Calculated properties

ordered CsAl0.5Ga0.5S2 in #5, (001)-plane biaxial strain: +2.4%, cell clamped out of plane | MS2 (remark: doubtful) | hole effective mass (harmonic mean over directions) 2.718 m_0
WTiLi2O6 in #146 | PW91 | K0 87 GPa
Nb3Ru2C2N3 in #38 | PBEsol (remark: doubtful: it includes the strain energy of another functional's geometry) | formation energy from the elements -0.39 eV per atom
ordered Ge0.25Si0.75O2 in #12, (001)-plane biaxial strain: +0.5% | rigid-ion Morse (force field) | volume 8.7 Å^3/atom
triclinic CaGe2O5 | r2SCAN | hole effective mass (harmonic mean over directions) 2.683 m_0
YLaN2 in #123 | PBE (remark: doubtful) | N(E) within ~0.2 eV of EF 0.063 states/eV per atom
TiVSi2 in #47 | revPBE | N(E) within ~0.2 eV of EF 0.695 states/eV per atom | Fermi-surface average of vF 3.643 10⁵ m/s
ZnHgMgTe3 in #156 | PBE | a 4.556 Å | c-axis lattice parameter 11.20 Å | ρ_calc 5.551 g/cm3 | mean nearest-neighbour distance 2.765 Å | shortest Mg–neighbor distance in the first coordination shell 2.799 Å | largest Mg–ligand distance in the first coordination shell 2.815 Å